DFT results

m-hafnia, barium dopant on a hafnium site neighboring an oxygen monovacancy, net charge 0, at the O lattice position having 3 Hf atoms 2.04 to 2.14 Å away by r²SCAN (remark: such values missed their lab check) => ΔE$_B$(O 1s) w.r.t. perfect bulk (initial-state approx., 1 atom, 4.8 Å from defect center) 0.62 eV